Simulation summary

Within r2SCAN, NaBaInTeO6 [P-6c2] is found to have a ΔE_f of -1.85 eV per atom.
Within r2SCAN+rVV10, ScPtGe2As5 [C2/m] is found to have a density ρ of 6.58 g cm⁻³, a decomposition energy (negative if stable) of 72 meV/atom, a crystal binding energy relative to isolated atoms of 4.26 eV per atom and a density of states at the Fermi level of 0.10 per eV per atom.